CaAg2GeO4 (I-42m, #121), +0.8% axial strain in the [100] direction by MACE-MPA-0 (machine-learned potential) => strain energy Es 0.126 meV atom⁻¹, stress along the uniaxial loading direction (positive for tension) 0.316 GPa
ordered CsCl0.2Br0.8 (I4/m, #87), shear strain of +4.5% between the [100] and [001] directions by BLYP => strain energy Es 1.373 meV atom⁻¹, tangential stress 0.191 GPa
TaAl (P4/mmm, #123), +2% axial strain along [001] at fixed cross-section by rSCAN => strain energy Es 4.884 meV atom⁻¹, stress along the uniaxial loading direction (positive for tension) 4.827 GPa
ordered SnSe0.5S1.5, sheet, +3% equibiaxial in-plane strain by PBE => strain energy Es 17.37 meV atom⁻¹, mean normal membrane stress (tension positive) 2.137 N/m